Within DD-PBE0 on HSE06 geometries, Lu on Hf's site next to S on O's site in monoclinic HfO2 (space group P21/c) (charge 0, spin 1/2, on the O site with 3 Hf at a mean 2.08 Å, about C1 symmetry, nucleus: Lu with 6 O at 2.14 to 2.31 Å and 1 S at 2.89 Å, part of the defect, 2.89 Å from the atom with the most spin) (remark: this charge is never the stable one) is found to have a Voronoi spin population of the atom of 0.021 electrons.